First-principles data

Formula & Space group & System & Functional & Remark & Result \\
\hline
bare α-Al2O3(1-102) & - & ordered monolayer of the phosphonic acid C12H27O3P (R-PO(OH)2 → RPO3H* + H*, R = dodecyl, H* on a surface anion) & BEEF-vdW on rev-vdW-DF2 geometries & not checked against measurements; a small difference, which magnifies errors; at one density or more, protons moved, so the layer isn't quite the equation's product & energy change per molecule added on taking the packing density from 2.74 to 4.11 per nm² (negative if energy is released) -3.9 eV \\
HCOOH adsorbed on F-terminated Si(100)-(2×1) with one F per dimer atom & - & adsorbed as the whole molecule, 0.85 per square nanometre & rev-vdW-DF2//r2SCAN+rVV10 & not checked against measurements; at best metastable, as a reacted form is lower in r2SCAN+rVV10 & binding energy to the surface (negative if bound) -0.65 eV \\
amorphous In-Zn oxide (In:Zn = 2:1) & - & H on metal at an O vacancy holding one H (charge +1) & HSE06 on r2SCAN geometries & such values missed their lab check, which had only other elements; a learned potential made the glass; some sites aren't minima in HSE06; some sites include a lasting rearrangement of the glass & mean abs(C_Q) for ²H over 24 sites 0.054 MHz; ²H C_Q magnitude (min. of 24 sites) 0.023 MHz; max. absolute ²H QCC (C_Q, 24 sites) 0.086 MHz; 1σ scatter of absolute ²H C_Q values over 24 sites 0.014 MHz; ²H quadrupole coupling constant magnitude C_Q averaged over the 15 sites where the ²H bonds to 2 In 0.054 MHz; size of the quadrupole coupling C_Q of ²H, mean over the 3 sites where it's bonded to 2 In and 1 Zn 0.039 MHz \\
amorphous indium-zinc oxide (1:5 In:Zn) & - & O atom (bonded to 1 In and 3 Zn; 3.10 Å from the defect) at an O vacancy holding one H (charge +1; as H on metal; the missing O was bonded to 1 In and 3 Zn; nearest metals Zn at 2.1 Å, Zn at 2.2 Å, Zn at 2.4 Å, In at 2.4 Å and Zn at 3.1 Å) & DFT (r2SCAN) & not checked against measurements; a learned potential made the glass; without the cell's charged background, about 0.2 eV higher per unit of positive charge; with the core hole its sign may differ & initial-state O 1s core-level shift (CLS) from the mean O binding energy in the defect-free film 0.22 eV; initial-state O 1s core-level binding energy shift relative to the same atom in the defect-free structure 0.17 eV \\
tetragonal rutile stannic oxide & - & chromium replacing tin (Cr_Sn), lowest-energy configuration for each charge state & DFT (r2SCAN) & the spin is unsure; not checked against measurements & charge-state +1 relaxation volume, Fermi level pinned to the valence band edge -9.5 Å^3; relaxation volume at charge +1, Fermi level at the bottom of the conduction band -0.9 Å^3 \\
BAs (F-43m) with Si on 6.25% of the B sites (2.3×10²¹ cm⁻³) & - & periodic array of neutral dopants, at the undoped r2SCAN lattice, no spin-orbit coupling & DFT (r2SCAN) & not checked against measurements & ΔE_VBM (doped minus undoped, host cores aligned) -0.090 eV; VBM spectral weight 99 %; Si character of the VBM 2.5 %; change in CBM energy due to doping, with the host atom cores as reference -0.203 eV; spectral weight retained by the conduction band edge 98 %; CBM weight on Si 6.5 % \\
HfAl2O5 with an amorphous structure & - & reaction Al-O + H2 → Al-H + H-O of one molecule with one Al-O bond, reaction at Al in 4-fold O coordination, cleaving a representative 1.79 Å bond to O that is linked to 1 Al and 2 Hf at 120° and 128° to the cleaved bond & r2SCAN on r2SCAN+rVV10 geometries & barely checked against measurements; a learned potential made the glass; other bonds change too; probably about 0.2 eV too low, to judge by coupled cluster on molecules; the search is unsure in glasses with a metal; the attacked bond doesn't fully break & energy of the activated complex relative to the free gas and the bare glass 2.65 eV; ΔE‡ relative to the molecule's lowest minimum beside the bond 2.29 eV \\
bare (110) surface of NiAl & - & ordered monolayer of the phosphonic acid C10H6F17O3P (R-PO(OH)2 → RPO3* + H2, R = 1H,1H,2H,2H-perfluorodecyl), molecular coverage 3.46 nm⁻², 2 per periodic cell & rev-vdW-DF2 & not checked against measurements & SAM formation energy per molecule vs the unfunctionalized surface and gas-phase precursor (negative if exothermic) -2.82 eV; reaction energy per unit area relative to the uncoated surface and gas-phase molecules (negative = favorable) -9.8 eV/nm²; work function Φ of the uncoated substrate 4.92 eV \\
reaction HCl* → Cl* + H* on Si-terminated NiSi2(111) precovered with 9.5 Cl per nm² & - & 1.15 nm² of surface per periodic cell & RPBE//rev-vdW-DF2 & not checked against measurements; the surface itself rearranges & reaction energy relative to isolated adsorbed species, without coadsorbate interactions 0.60 eV \\
substitutional chlorine impurity (Cl_O) in amorphous Ga2O3 & - & O site originally coordinated by three Ga atoms at 1.90, 1.90 and 1.98 Å & HISS & a learned potential made the glass; not checked against measurements; one site in one model & Fermi level, counted upwards from the conduction band minimum, at which the ion takes two electrons and parts into a neutral O vacancy and a distant ion (charge +1) -0.57 eV \\
cubic Al (aluminium) & Fm-3m, #225 & vacancy-trapped bromine, nearest neighbors of Br: 12 Al & r2SCAN+rVV10 on rescaled r2SCAN geometries & not checked against measurements; the small cell strains the interstitial, raising its energy & vacancy trapping energy of interstitial bromine neglecting zero-point energy (positive when trapping is favorable) 3.52 eV; vacancy trap binding energy for the bromine interstitial (attraction positive, r2SCAN ZPVE included) 3.54 eV \\
cubic gallium(III) arsenide & - & zinc replacing gallium next to a vacancy on the arsenic sublattice (Zn_Ga–V_As), total magnetic moment 0 μB for q = 0 and 1 μB for q = -1, metastable configuration at q = 0 & DFT (r2SCAN) & one charge is never the lowest (negative U); such energies were too low in their lab check & optical ionization energy (vertical) for electron detrapping from charge -1 0.49 eV; vertical emission energy for recombination of a valence band hole with the defect in charge state -1 0.47 eV \\
LaF3(0001) & - & reaction La(SCH3)3* → La vacancy + La(SCH3)3(g) at a top La atom (originally bonded to 9 F), 1.33 nm² cell & ωB97M-V//r2SCAN+rVV10 & not checked against measurements & desorption energy (E_des) of the etch product 7.27 eV \\
amorphous indium-gallium oxide (1:2 In:Ga) & - & Ga atom (bonded to 5 O; 3.87 Å from the defect) at an O vacancy holding one H (charge +1; as H on metal; the missing O was bonded to 3 Ga; nearest metals Ga at 1.6 Å, Ga at 2.8 Å, Ga at 2.9 Å, In at 3.1 Å and Ga at 3.5 Å) & DFT (r2SCAN) & not checked against measurements; a learned potential made the glass; without the cell's charged background, about 0.2 eV higher per unit of positive charge; with the core hole its sign may differ & initial-state Ga 1s core-level shift (CLS) from the mean Ga binding energy in the defect-free film -0.04 eV; initial-state Ga 1s core-level binding energy shift relative to the same atom in the defect-free structure 0.08 eV \\
amorphous Ru50Ti50 with one Ti atom replaced by V & - & mean of the per-site values & DFT (r2SCAN) & a learned potential made the glass & V Bader charge 0.94 e; Bader region volume of the V atom 10.3 Å^3; magnetic moment of V 0 μ_B; distance between V and the closest atom 2.42 Å \\
metal-insulator-metal stack of monoclinic (010) ZrO2 with (001) TiN electrodes and an additional oxygen dose of 5.5 × 10¹⁴ atoms/cm² & - & N atom (bonded to 6 Ti at 2.04 to 2.26 Å; 2.0 Å from the defect's centre; 4.3 Å into the electrode from the electrode's other outer plane) at interstitial H (3.3 Å into the electrode from the electrode's outer plane) in a stack & PBEsol ΔSCF on r2SCAN geometries & atoms' shifts narrowly missed their lab check; one small model of the interface; a lower structure may be missing & N 1s BE (vs. E_F, calibrated to one measured line) 397.29 eV; ΔE_B(N 1s) relative to the electrode-interior average without the defect -0.11 eV; ΔE_init(N 1s) relative to the mean binding energy inside the electrode of the defect-free cell -0.03 eV; final-state contribution to the N 1s core-level shift relative to the mean line inside the electrode without the defect -0.08 eV \\
free-standing HfO2 slab (parent phase: monoclinic P21/c, orientation: (101), cation layers: 3) & - & zero adsorbate coverage & r2SCAN+rVV10 & not checked against measurements; the film left that phase as it relaxed, and what it became depends on the search & ⟨d_M–O⟩ for surface μ_4-O 2.25 Å; average Bader charge on surface O atoms bonded to 4 cations -1.39 e \\
C_i near the Al2O3/4H-SiC(0001) interface & - & 4.4 Å deep in a-Al2O3 on C-face 4H-SiC (000-1), interface 2, bonded to 1 Al and 2 O in charge state +2, to 3 Al and 1 O in charge state -2 & hybrid DFT (HSE06) & one site in one model & total spin magnetic moment (q = -1) 1 μ_B; nearest-neighbour distance of the C atom (C–O), q = -1 1.397 Å; intrinsic atomic orbital (IAO) partial charge of C in charge state -1 -0.50 e; peak single-atom spin from Hirshfeld population analysis, on C, in the -1 charge state 0.58 μ_B \\
the gas-phase oxygen transfer Rh(hfac)(CO) + N2O → RhO(hfac)(CO) + N2 & - & hfac: hexafluoroacetylacetonate & r2SCAN-D4//ωB97X-D3(BJ) & the same calculation in ωB97M-V missed its lab check on transition metals' reaction enthalpies & enthalpy change of the reaction at 298 K -142.5 kJ mol⁻¹ \\
α-Ga2O3 (R-3c) doped with Hf on 3.12% of the Ga sites (1.3×10²¹ cm⁻³) & - & neutral dopants on a regular lattice, r2SCAN cell of the dopant-free crystal, SOC off & HSE06 on r2SCAN geometries & not checked against measurements & ΔE_VBM (doped minus undoped, host cores aligned) -0.065 eV; VBM spectral weight 96 %; Hf character of the VBM 0.1 %; change in CBM energy due to doping, with the host atom cores as reference -0.076 eV; spectral weight retained by the conduction band edge 98 %; CBM weight on Hf 0.6 % \\
sphalerite (zinc(II) sulfide) & - & bismuth replacing sulfur (Bi_S) & r2SCAN with HSE06 band edges & spin-orbit coupling matters here, and is left out; the host's gap may be too narrow; this method missed its lab check & (+2/+1) charge transition level above the VBM 0.58 eV; (+2/+1) charge transition level below the CBM 2.79 eV; (+1/0) charge transition level above the VBM 1.22 eV; (+1/0) charge transition level below the CBM 2.16 eV; (0/−1) charge transition level above the VBM 1.87 eV; (0/−1) charge transition level below the CBM 1.51 eV \\
tetragonal SrTiO3(001) with a TiO2 top layer, initially bare, after 9.9 HCl per nm² are adsorbed & - & simulation cell with a 1.21 nm² cross-section parallel to the surface & r2SCAN+rVV10 & a rebuilt layer, which a real surface needn't reach & mean Bader charge before the modification, lifted surface Sr bonded to 5 Cl of the added atoms 1.62 e; post-modification mean Bader charge, lifted surface Sr bonded to 5 added Cl 1.64 e; average length of the intact Sr–O back bonds before surface modification (lifted surface Sr bonded to 5 added Cl) 2.678 Å; mean d(Sr–O) of intact back bonds after modification (lifted surface Sr bearing 5 added Cl) 2.946 Å \\
t-Hf0.25Zr0.75O2:Y (P42/nmc) with 6.25% Y on the cation sublattice and 1.56% charge-compensating V_O on the O sublattice & - & zero pressure, one Zr23Hf7Y2O63 SQS & DFT (r2SCAN) & the same calculation in r2SCAN+rVV10 missed its lab check & ΔE vs. Pca2_1 15.2 meV per formula unit \\
oxygen interstitial (O_i) in the vicinity of the monolayer MoS2/a-Al2O3 interface & - & 0.2 Å into the monolayer MoS2 from interface 1, bonded to 1 S at charge 0, bonded to 1 Al + 1 S at charge -2 & HSE06+D3(BJ) & one site in one model; includes a wider rearrangement of the stack; the defect moves or rebonds away from this site; not converged with the cell's size; this method missed its lab check & U_eff (q = -1) -0.07 eV \\